Calculations on CsNaHgS2 [I-4m2] with DFT (PBEsol) yield a frequency of the lowest Γ-point optical mode (negative values denote imaginary frequencies) of 40.27 cm^-1.